First-principles data

At the DFT (LDA) level, orthorhombic Cd₂Cl₃Br (Pmm2) shows an electron effective mass of 0.30 m_e.

At the DFT-PBEsol level, tetragonal BeZn₃S₄ (I-42m) shows a minimum optical phonon frequency ω_min at the Γ point (imaginary modes negative) of 99.97 cm⁻¹, an average ε∞ of 5.920, a directionally averaged long-wavelength refractive index of 2.433 and a refractive index difference ne − no of -0.009.